Simulation summary

FrRbLuInI6 (space group F-43m)
functional: DFT (PBEsol)
energy of formation: -1.38 eV per atom

GaBiO4 (space group Cmmm)
functional: MACE-MPA-0 (machine-learned potential)
volume: 12.4 Å³ per atom